DFT results

According to HISS, Sb on Si's site in β-Si3N4 (P63/m) (net spin 0 μB at charge +1 and 1 μB at charge 0) (remark: one charge is never the lowest (negative U)) has a mass-weighted displacement ΔQ between the charge states (+1/0) of 2.50 amu^½ Å and a largest displacement of an atom between the charge states (+1/0) of 0.22 Å.
According to ωB97M-V//ωB97X-D3(BJ), the unimolecular decomposition NiOBr⁻ → O⁻ + NiBr in vacuum (remark: not checked against measurements; unsure, as CCSD(T) disagrees) has a dissociation energy at 0 K of 5.02 eV.
According to LAK on r²SCAN geometries, a Ga atom (neighbours O at 1.88, 1.91 and 1.97 Å; nearest metal Ga at 2.81 Å; 1.73 Å from the defect) with the most spin in its sphere at an O vacancy (charge +1; the missing O was bonded to 3 Ga; nearest metals Ga at 1.7 Å, Ga at 2.3 Å, Ga at 3.1 Å, Ga at 3.3 Å and Ga at 3.6 Å) in am-Ga2O3 (remark: not checked against measurements; a learned potential made the glass; the isotropic part lacks core polarization; this form is never the stable one in HSE06) has an isotropic ⁶⁹Ga hyperfine coupling of 4256 MHz, a principal ⁶⁹Ga hyperfine value (smallest in size) of 4168 MHz, a principal ⁶⁹Ga hyperfine value (middle in size) of 4169 MHz and a principal ⁶⁹Ga hyperfine value (largest in size) of 4431 MHz.
According to rev-vdW-DF2, the reaction WO2I* → WOI* + O* on W(110) (remark: this method puts whole depositions too far uphill) has a reaction energy (each species adsorbed separately) of -1.03 eV.
At the rev-vdW-DF2 level, an ordered monolayer of the alcohol C12H26O (R-OH → RO* + H*, R = dodecyl, H* on a surface anion) on clean monoclinic HfO2(-111) (2.29 molecules per nm², 1 per cell) (remark: this kind of calculation missed its lab check; such changes were mostly too negative) shows a change in work function on coating (the step in the vacuum level, with no band bending) of -0.63 eV.
At the rev-vdW-DF2 level, the band of the skeletal bend at Mo bonded to five F and O (one mode per cell) at the reacting site before the step O-MoF5* + H2O → O-MoF4(OH)* + HF (earlier: MoF6 binds at O-H and loses F as HF) on hydroxyl-terminated α-Al2O3(0001) (15.3 μ-OH/nm²) (1.4 nm² cell) (remark: not checked against measurements; less sure, as it couples to atoms that were held) shows an infrared intensity (per cell, field normal to the surface) of 11 km/mol.
At the RPBE level, ZrCu2Cd (Fm-3m) shows a lattice constant a of 6.475 Å.
According to r²SCAN, an O atom (bonded to 2 In and 1 Ga; 2.87 Å from the defect) at interstitial H (charge +1; as a hydroxyl; nearest metals Ga at 2.3 Å, Zn at 2.5 Å, In at 2.7 Å, Ga at 2.7 Å and Zn at 2.8 Å) in amorphous 2:1:1 indium-gallium-zinc oxide (remark: not checked against measurements; a learned potential made the glass; without the cell's charged background, about 0.2 eV higher per unit of positive charge; with the core hole its sign may differ) has an initial-state O 1s binding-energy shift (relative to its element's mean in the defect-free film) of 0.05 eV and an initial-state O 1s binding-energy shift (relative to the same atom without the defect) of 0.04 eV.